Simulation summary

When the (10-10) facet of PbCdSSe in P63mc (7.1 Å thick) is calculated with r2SCAN, the mean distance to the nearest neighbour is 2.640 Å, the distance between the film's outermost nuclei is 8.046 Å and the shortest distance between two atoms is 2.508 Å.
We ran PBE on ZrGeO4 in Pmn21 and found that its hole mass (harmonic mean over directions) is 3.443 m_e.
We ran LDA on the (11-20) facet of Mg2PCl in P-6m2 (6.7 Å thick) and found that its ionization energy is 5.08 eV.
We ran PBEsol on the (001) facet of MnP-type NiSi (8.3 Å thick) and found that its mean distance to the nearest neighbour is 2.251 Å, its distance between the film's outermost nuclei is 6.725 Å and its shortest distance between two atoms is 2.211 Å.
When the point defect V_O (q = 0) in InLiO in P4/mmm (24-atom supercell) is calculated with PBEsol, the density of states within about 0.4 eV of the Fermi level is 0.176 states/eV per atom.
We ran PBE on the (100) facet of CaAg in Cmcm (6.2 Å thick) and found that its mean distance to the nearest neighbour is 3.011 Å, its distance between the film's outermost nuclei is 4.112 Å and its shortest distance between two atoms is 2.871 Å.
When the (10-10) facet of wurtzite GeC (d_slab = 14.0 Å, hydrogen termination) is calculated with PBE+D3(BJ), the electron affinity is 1.83 eV.
When a nanosheet of ordered GaTe0.5Se0.5 in P63mc (number of layers: 1) is calculated with rev-vdW-DF2, the mean electron mass is 0.15 m_e.
We ran PBE on the (100) facet of Y2Sc2InN5 in C2/m (9.6 Å thick) and found that its surface energy is 2.58 J/m2.
When the (100) facet of ordered Hf0.5Ti0.5O2 in I-4m2 (5.8 Å thick) is calculated with PET-OMat-S (machine-learned potential), the surface energy is 0.76 J/m2.
We ran PBE+D3(BJ) on TaNbN2Br2 in P3m1 and found that its volume is 17.2 Å³/atom.
When the (100) facet of MnVP2 in Pmn21 (9.2 Å thick) is calculated with PBE (remark: doubtful), the density of states within about 0.2 eV of the Fermi level is 0.841 states/eV per atom.
When the (11-20) surface of Li3Sb in P63/mmc (9.1 Å film) is calculated with PBE, the ionization energy is 3.77 eV. Experimentally, Li3Sb (α, Na3As type, P63/mmc) has an ionisation energy of 3.9 eV (photoemissive threshold).
When the (110) surface of zinc-blende InP in F-43m (4.2 Å film) is calculated with HSE06@PBE, the theoretical smallest direct gap is 2.564 eV. Experimentally, bulk InP (zincblende, F-43m) has a band gap of 1.42 eV (0 K).
We ran PET-OMat-S (machine-learned potential) on Zr3CN in R-3 and found that its bulk modulus is 177 GPa.
We ran PBEsol on the (110) facet of TiWRu2 in P4/mmm (12.5 Å thick) and found that its surface energy is 2.72 J/m2.
When a neutral O vacancy (site 1 of 2) in MgC4H4O4 in C2 (26-atom cell, from the pure elements) is calculated with PBEsol, the defect formation energy is 4.96 eV.
When the point defect V_Te (q = 0) in TiMoSe2Te2 in P-6m2 (24-atom supercell) is calculated with rev-vdW-DF2, the mean outward shift of the defect site's first shell of neighbours is 0.294 Å and the largest shift of a host atom is 0.597 Å.
We ran PBEsol on ordered Si0.75Ge0.25C in P-43m and found that its volume is 10.7 Å³/atom.
When a nanosheet of Hf2ZrS2Se4 in Cm (number of layers: 1) is calculated with TPSS (remark: doubtful), the mean electron mass is 0.41 m_e.
We ran PBE on the (010) facet of MoP2 in Cmc21 (16.8 Å thick) and found that its density of states within about 0.2 eV of the Fermi level is 0.247 states/eV per atom.
When ordered Sc0.5In0.5N in Pmmn is calculated with rev-vdW-DF2, the mean electron mass is 0.87 m_e.
When the (001) facet of TiAl2 in Cmcm (7.5 Å thick) is calculated with PBEsol, the density of states within about 0.2 eV of the Fermi level is 0.832 states/eV per atom.
When the (100) surface of MnFe6 in C2/m (13.3 Å film) is calculated with PBEsol, the density of states within about 0.2 eV of the Fermi level is 1.063 states/eV per atom, the spin polarisation near the Fermi level is 23.99 % and the largest spin moment on one atom is 2.917 μB.